According to DFT-PBE, orthorhombic HfTa2NbN4 (Cmmm) (under 1.5 GPa) has a length of lattice vector a of 6.274 Å, a lattice parameter b of 8.873 Å, a unit-cell edge length c of 3.145 Å, a calculated density of 13.08 g/cm^3, a ⟨d_NN⟩ of 2.211 Å and a shortest Nb nearest-neighbour distance of 2.231 Å.

According to DFT-PBE, HfNbO4 (Pmmn) (+1.5% biaxial strain in the (001) plane) has a length of lattice vector a of 3.628 Å, a lattice parameter b of 3.646 Å, a unit-cell edge length c of 10.31 Å, a calculated density of 8.169 g/cm^3, a ⟨d_NN⟩ of 2.065 Å and a shortest O nearest-neighbour distance of 2.054 Å.